ZnGeN2 (P-6m2), on the lattice of ZnSiN2 | r2SCAN+D3(BJ) | electronic density of states near the Fermi level (within about 0.2 eV) 0.255 states/eV per atom | average Fermi velocity 4.552 10⁵ m/s
Pb3ZrNb2O9 (Cmmm), +0.8% biaxial strain in the (001) plane | r2SCAN meta-GGA | a-axis lattice constant 5.854 Å | unit cell dimension b 17.44 Å | unit-cell edge length c 4.071 Å | mass per unit volume 8.330 g/cm³ | mean nearest-neighbour distance 2.205 Å | shortest Zr nearest-neighbour distance 2.036 Å
moschelite (HgI) (#139), +1.5% [100] uniaxial strain | rev-vdW-DF2 | hole conductivity effective mass (directional harmonic mean) 0.540 m₀ | elastic strain energy 0.052 meV per atom | uniaxial stress (+ tensile, − compressive) -0.009 GPa
SnSi2O6 (C222) | DFT (PBEsol) | calculated E_g 3.09 eV